Computed values

When an F atom (bonded to C; one of 2 alike) of intact adsorbed CHF3 on fluorinated (1̄11) face of monoclinic-phase HfO₂ carrying 18.3 fluorine atoms per square nanometer (surface coverage 0.76 nm⁻²) is calculated with HSE06 ΔSCF on r2SCAN+rVV10 geometries (remark: not checked against measurements; the surface is metastable, as it has a lower form), the F 1s BE shift (reference: F attached to C in CHF₃ vapor) is -0.13 eV.